{"compound": "Rb2CdO2", "space_group": "Pbcn", "system": "(100) face", "method": "r2SCAN+rVV10", "surface energy [J/m2]": 0.45}
{"compound": "LiBa3BiTe2", "space_group": "Cmce", "system": "(201) face", "method": "r2SCAN+rVV10", "surface energy [J/m2]": 0.54}
{"compound": "BaSiS3", "space_group": "Pnma", "system": "(001) face", "method": "DFT-r2SCAN", "surface energy [J/m2]": 0.32}
{"compound": "Mn3Al2Si3O12", "space_group": "Ia-3d", "system": "(100) surface", "method": "r2SCAN+U", "remark": "may be polar", "surface energy [J/m2]": 1.67}
{"compound": "Cs2SnTe3", "space_group": "P-1", "system": "(101) face", "method": "DFT-r2SCAN", "remark": "perhaps lowered by a distortion", "surface energy [J/m2]": 0.09}
{"compound": "Sr2ScNbO6", "space_group": "P21/c", "system": "(010) surface", "method": "DFT-r2SCAN", "surface energy [J/m2]": 1.32}
{"compound": "Li2LuBiTe4", "space_group": "P2/m", "system": "(10-2) surface", "method": "r2SCAN+rVV10", "surface energy [J/m2]": 0.46}
{"compound": "Na2MoO4", "space_group": "P-1", "system": "(01-1) face", "method": "DFT-r2SCAN", "surface energy [J/m2]": 0.40}
{"compound": "Os3Ga2Ge3", "space_group": "P-4n2", "system": "(113) face", "method": "DFT-r2SCAN", "remark": "may be polar", "surface energy [J/m2]": 1.95}
{"compound": "Li18Cd11Sn9SbHS39", "space_group": "P1", "system": "(011) face", "method": "DFT-r2SCAN", "remark": "perhaps lowered by a distortion", "surface energy [J/m2]": 0.49}
{"compound": "Hf2Ta4Rh7GeSb5Te", "space_group": "P1", "system": "(310) face", "method": "DFT-r2SCAN", "remark": "may be polar", "surface energy [J/m2]": 1.76}
{"compound": "Pb11GdSbTe17", "space_group": "P1", "system": "(121) face", "method": "r2SCAN+rVV10", "remark": "perhaps lowered by a distortion", "surface energy [J/m2]": 0.42}
{"compound": "Mo2N3", "space_group": "Cmcm", "system": "(041) face", "method": "DFT-PBEsol", "surface energy [J/m2]": 1.49}
{"compound": "cubic Laves phase HfW2", "system": "(210) face", "method": "DFT-PBEsol", "surface energy [J/m2]": 3.45}
{"compound": "V5NiRh2", "space_group": "P-4m2", "system": "(100) face", "method": "DFT-r2SCAN", "surface energy [J/m2]": 2.53}
{"compound": "Th3P4", "space_group": "I-43d", "system": "(100) surface", "method": "DFT-r2SCAN", "surface energy [J/m2]": 1.32}
{"compound": "MoO3", "space_group": "P6_3/m", "system": "(11-20) face", "method": "DFT-r2SCAN", "surface energy [J/m2]": 0.31}
{"compound": "SnSe2", "space_group": "Pnma", "system": "(001) face", "method": "DFT-r2SCAN", "surface energy [J/m2]": 0.09}
{"compound": "BaMgO2", "space_group": "P3121", "system": "(02-21) surface", "method": "DFT-r2SCAN", "surface energy [J/m2]": 1.10}
{"compound": "YCo3B2", "space_group": "P6/mmm", "system": "(11-21) face", "method": "DFT-r2SCAN", "surface energy [J/m2]": 2.36}
{"compound": "Zr5AgIn3", "space_group": "P6_3/mcm", "system": "(0001) face", "method": "DFT-r2SCAN", "surface energy [J/m2]": 1.59}
{"compound": "Mg2CdP2", "space_group": "I-42d", "system": "(111) face", "method": "DFT-r2SCAN", "surface energy [J/m2]": 0.66}
{"compound": "LiAlZr6I12", "space_group": "R-3", "system": "(11-20) face", "method": "r2SCAN+rVV10", "surface energy [J/m2]": 0.25}
{"compound": "Fe2Co3Ga", "space_group": "P-3m1", "system": "(10-14) surface", "method": "DFT-r2SCAN", "surface energy [J/m2]": 2.41}
{"compound": "Ca3NTe", "space_group": "Pm-3m", "system": "(211) face", "method": "DFT-r2SCAN", "surface energy [J/m2]": 0.41}
{"compound": "Nd2Ni2In", "space_group": "Immm", "system": "(112) face, non-spin-polarized", "method": "DFT-r2SCAN", "surface energy [J/m2]": 1.02}
{"compound": "EuBr2", "space_group": "Pa-3", "system": "(111) face", "method": "r2SCAN+rVV10", "surface energy [J/m2]": 0.33}
{"compound": "PaO(BO3)", "space_group": "P-1", "system": "(100) surface", "method": "r2SCAN+rVV10", "surface energy [J/m2]": 0.30}
{"compound": "Li2Te·2H2O", "space_group": "Cmmm", "system": "(110) surface", "method": "r2SCAN+rVV10", "surface energy [J/m2]": 0.35}
{"compound": "YMgO", "space_group": "Cmce", "system": "(510) face", "method": "DFT-r2SCAN", "surface energy [J/m2]": 0.98}
{"compound": "LuAg3Sb2S6", "space_group": "R3", "system": "(0001) face", "method": "r2SCAN+rVV10", "surface energy [J/m2]": 0.44}
{"compound": "Mn3Os2Ir4", "space_group": "I4/mmm", "system": "(001) face", "method": "DFT-r2SCAN", "surface energy [J/m2]": 2.78}